compound	symmetry	case	theory	E_vac − E_VBM [eV]
LiLuMg₁₈Se₁₆S₄	P4/m	(130) face	r²SCAN+rVV10	5.6
Zn₂Ni₃O₈	P4₃32	(100) face, spin polarisation off	r²SCAN+U	6.6